Simulation summary

We ran rev-vdW-DF2 on an ordered monolayer of the amine C6H7N (R-NH2 → RNH2*, R = phenyl) on clean RuO2(110) surface (coverage 2.55 molecules nm⁻², 1 per surface cell) (remark: this kind of calculation missed its lab check; r2SCAN+rVV10's magnetism here may be an artefact; such tilts were far too large; without spin, though the layer may be magnetic) and found that its tilt of the tails from the surface normal is 58 degrees. When an ordered monolayer of the sulfonic acid C10H5F17O3S (R-SO3H → RSO3* + ½ H2, R = 1H,1H,2H,2H-perfluorodecyl) on pristine Ru(0001) (coverage 2.27 molecules nm⁻², 1 per surface cell) is calculated with rev-vdW-DF2 (remark: this kind of calculation missed its lab check; such tilts were far too large), the tilt of the tails from the surface normal is 53 degrees.